First-principles data

According to PBEsol on r²SCAN+rVV10 geometries, a T-phase (P42/nmc) ZrO₂ (001) film with 4 layers of metal ions and vacuum on both sides (indices referred to a 3.6 × 3.6 × 5.2 Å cell, in-plane lattice parameters optimized, as-cut areas used, clean surfaces) (remark: not checked against measurements) has a parent bulk phase energy with the monoclinic (P21/c) bulk set to zero of 78.7 meV per cation. At the r²SCAN + T-matrix level, La_Ga in cubic gallium arsenide (neutral, La relaxed off-center) (remark: not checked against measurements; rough, as an atom is too loosely held to be harmonic) shows a phonon frequency at the scattering resonance of 0.97 THz. According to HSE06 at r²SCAN's lattice, B_Si-Al_Si in 4H-silicon carbide in P6₃mc, #186 (4H polytype, charge -1, Cs symmetry, local vibrational mode: the highest of 3) (remark: may lie within the host's longitudinal optical band) has a harmonic frequency of 996 cm^-1. According to r²SCAN with a full core hole, an O atom (neighbours In at 2.13 Å (which has 6 O), In at 2.25 Å (5 O), In at 2.28 Å (6 O), In at 2.30 Å (6 O)) in amorphous oxide with a metal composition of In:Ga:Zn = 5:1:3 (undefected host, quenched structure no. 2, broadening width 1 eV, energies corrected to reproduce the experimental peak in ZnO) (remark: not checked against measurements; a learned potential made the glass) has an O K-edge absorption cross section at the 1st of 4 peaks of 1.06 Mb, an absolute height of the 2nd of 4 peaks in the oxygen K-edge absorption spectrum of 0.83 Mb, an O K-edge NEXAFS cross section at the 3rd of 4 maxima of 0.79 Mb and a σ_peak (O K-edge, peak 4 of 4) of 0.45 Mb. According to ωB97M-V//PBE0-D3(BJ), the gas-phase reaction GeH3(vinyl) → GeH2 + C2H4 (remark: not checked against measurements) has a one-step enthalpic barrier at 298 K of 239.0 kJ/mol, a Gibbs free energy of activation at 298 K and 1 bar (one step) of 238 kJ/mol, a Gibbs free energy of activation at 500 K and 1 bar (one step) of 236 kJ/mol and a Gibbs free energy of activation at 700 K and 1 bar (one step) of 236 kJ/mol. According to DFT (r2SCAN), a Ga atom (neighbours O at 1.81, 1.88 and 1.90 Å; nearest metal Zn at 3.14 Å; 1.75 Å from the defect) with the most spin in its sphere at an O vacancy (charge +1; the missing O was bonded to 1 In and 2 Ga; nearest metals Ga at 1.8 Å, In at 2.0 Å, Ga at 2.2 Å, Zn at 3.4 Å and In at 3.6 Å) in amorphous oxide with a metal composition of In:Ga:Zn = 2:1:1 (remark: not checked against measurements; a learned potential made the glass; this method's Ga and In couplings were 30 to 70% too small in two measured radicals; the isotropic part lacks core polarization; this form is never the stable one in HSE06) has an isotropic component of the ⁶⁹Ga hyperfine coupling tensor of 1706 MHz, a ⁶⁹Ga hyperfine tensor eigenvalue closest to zero of 1638 MHz, an intermediate-magnitude principal value of the ⁶⁹Ga hyperfine tensor of 1640 MHz and a largest-magnitude principal value of the ⁶⁹Ga hyperfine tensor of 1840 MHz. At the DFT (PBEsol) level, the band of the rock of CH3 bonded to Si (mixed with the antisymmetric Si-C stretch of CH3 bonded to Si; the 3rd highest in wavenumber of 3 such; 3 modes per cell) at the reacting site after the step SiMe3Cl → SiMe3* + Cl* on bare p(2x2) Si(100) slab with buckled Si–Si dimers (cell area 1.2 nm²) (remark: not checked against measurements; the product may have lower forms; rough, from few k-points) shows an infrared band strength per cell, summed over the two in-plane axes of 37 km/mol. According to r²SCAN+rVV10, near-interface regular Ga–O bond, a-HfO₂ on a-InGaZnO₄ (1.4 Å into the amorphous InGaZnO4 from interface 2, total charge 0, reaction: among the atoms of Ga-O + H2, a step that breaks Ga-O and H-H and forms Ga-O, In-H, Zn-O and O-H) (remark: one path at one site in one model; a more direct path may be much lower; not checked against measurements) has a ΔETS vs. neutral site + H₂(g) of 2.20 eV. According to PBE0-D3(BJ), the gas-phase reaction Ge(SMe)4 → Ge(SMe)3 + SMe has an initial-state Ge-S bond length for the ligand that is lost of 2.210 Å, a total Mayer-Wiberg bond order to the leaving ligand of 0.92, a relaxed bond force constant k_relaxed for the bond that dissociates of 212 N/m, a Q_Bader(L), L = leaving ligand, reactant geometry of -0.37 e and a De to unrelaxed fragments of 311 kJ/mol. At the transition-state theory on r²SCAN-D4//PBE0-D3(BJ) level, the gas-phase reaction HfCl3(OtBu) → HfCl3(OH) + Me2C=CH2 (remark: not checked against measurements) shows a log10 of the high-pressure-limit rate constant in s⁻¹ at 200 °C of -6.9, a log10 of the high-pressure-limit rate constant in s⁻¹ at 300 °C of -3.2 and a log10 of the high-pressure-limit rate constant in s⁻¹ at 400 °C of -0.6. At the r²SCAN+rVV10 level, anatase-type TiO₂ ((101) epitaxial film at a biaxial misfit strain of -2%, C2/m phase) (remark: not checked against measurements) shows a strain energy relative to the unstrained cell of 25.1 meV per formula unit and a ⟨σ∥⟩ (tension positive) of -6.0 GPa. According to DFT (r2SCAN), an O atom (bonded to 2 Ga and 1 Zn at 1.81 to 1.97 Å) in amorphous oxide with a metal composition of In:Ga:Zn = 1:3:2 (pristine, quenched model 7) (remark: such values missed their lab check; a learned potential made the glass) has a ¹⁷O quadrupolar coupling constant C_Q of 5.72 MHz and a ηQ of 0.27. According to rev-vdW-DF2, HCOOH* dissociation to HCOO* and H* on the Rh(111) surface at a Cp precoverage of 1.9 nm⁻² (surface cell area 1.57 nm²) (remark: this method missed its lab check on clean surfaces' barriers) has a reverse Ea relative to isolated adsorbed products of 0.98 eV. According to r²SCAN-D4//ωB97X-D3(BJ), the gas-phase ligand exchange Ga(CH3)3 + AlI3 → Ga(CH3)2I + Al(CH3)I2 (remark: not checked against measurements) has a reaction enthalpy ΔHr (298 K) of -30.3 kJ/mol. According to CCSD(T)//ωB97X-D3(BJ), the gas-phase EI fragmentation pathway AlHI + e⁻ → AlH + I⁺ + 2e⁻ (remark: not checked against measurements) has a thermodynamic energy threshold E_thr at 0 K of 12.37 eV. According to transition-state theory on rev-vdW-DF2//r²SCAN+rVV10, the reaction HfCp2Cl2 → Hf(C5H5)2Cl* + Cl* (HfCp2Cl2 = dichlorobis(cyclopentadienyl)hafnium) on bare C54-TiSi2(001) (1.57 nm² cell, gas at 10 Pa) (remark: this method missed its lab check on sticking probabilities; the adsorbed molecule has a nearly broken bond; the product can fall back, so it assumes a further step that takes 1 s; the slab has a lower form; with estimated vibrations) has a log10(r_net / s⁻¹) per site at 150 °C, competing reactions neglected of -6.6, a log10(r_net / s⁻¹) per site at 250 °C, competing reactions neglected of -5.4, a log10(r_net / s⁻¹) per site at 350 °C, competing reactions neglected of -4.6 and a log10(r_net / s⁻¹) per site at 450 °C, competing reactions neglected of -4.0. At the ωB97M-V/SMD//B3LYP-D4 level, the third transition state in the aqueous cleavage of the Si-Si bond of SiH(SiH3)(OH)-SiH3 (a cluster model of silicon) by water (3 further explicit waters, in pure water, associative path; at this point: H transfer) shows an IAO atomic charge at the Si centre of 1.23 e and a q_IAO(leaving Si) of -0.05 e. At the PBEsol ΔSCF on r²SCAN geometries level, Bi_Ga in monoclinic gallium oxide (charge +2, on the Ga site with 6 O at 1.94 to 2.07 Å, atom: O with 3 Ga at 1.92 to 2.16 Å and 1 Bi at 2.14 Å, 2.1 Å from the defect) (remark: such values missed their lab check) shows an O 1s core-level shift relative to the same site in the perfect crystal of 1.07 eV and an O 1s core-level binding energy shift relative to the average over O sites in the perfect crystal of 1.18 eV. According to a collision-limit estimate on ωB97M-V//PBE0-D3(BJ) with Lindemann falloff, the gas-phase reaction Al(C2H5)2(MeCp) → Al(C2H5)(MeCp)(CH2) + CH3 (remark: not checked against measurements) has a lg(k_upper / s⁻¹) at 300 °C, 100 Pa of N₂ of -12.4. According to scalar-relativistic ωB97M-V, a free pair of neutral zirconium and cesium atoms (b = 0 trajectory on the lowest electronic state found, as a function of relative translational energy) (remark: not checked against measurements) has a distance of closest approach at 1000 eV of 0.709 Å and a distance of closest approach at 3000 eV of 0.506 Å. At the ωB97M-V//ωB97X-D3(BJ) level, gaseous RuF3(OH) (name: trifluoro(hydroxo)ruthenium) (remark: a ground state's spin is unsure) shows an E(anion, optimized) − E(anion, neutral geometry) of -0.32 eV. At the LDA on r²SCAN+rVV10 geometries level, a free-standing fluorite (Fm-3m) CeO₂(111) slab with 5 cation layers (after adsorption of 1 H₂O per 51 Å² on each of the two surfaces) (remark: not checked against measurements; sensitive to the arrangement of H) shows a magnitude of the vacuum potential step across the slab of 0.01 eV. At the r²SCAN-D4/SMD//B3LYP-D4 with no outer waters level, the reaction [WO₂(OH)₂(H₂O)₂] + C₆H₆O₃ ⇌ [WO₂(C₆H₅O₃)(OH)(H₂O)] + 2 H₂O in aqueous solution (ligand, in any protonation state: maltolate) (remark: not checked against measurements, and ωB97M-V/SMD's mean absolute error on binding constants is 8.1 log units) shows a log_10 K (25 °C) of 7.5. According to r²SCAN+rVV10, wurtzite-type Al₀.₇₅Sc₀.₂₅N with lanthanum substituted on 8.33% of the cation sites (film orientation (0001), -3% biaxial strain, Al₃₂Sc₁₂La₄N₄₈ simulation cell, one quasi-random structure) (remark: this method missed its lab check) has an ε∞ perpendicular to c of 5.29 and a high-frequency dielectric constant parallel to the c axis of 5.43.